Calculations on Tc on Al's site in wurtzite AlN (P63mc) (charge +1, spin 1/2, about Cs symmetry, nucleus: Al with 4 N at 1.86 to 1.95 Å, 2.93 Å from the atom with the most spin) with HSE06 (remark: the isotropic part lacks core polarization) yield an isotropic ²⁷Al HFCC of 29.2 MHz and a b(²⁷Al) = (A∥ − A_iso)/2 of 2.30 MHz.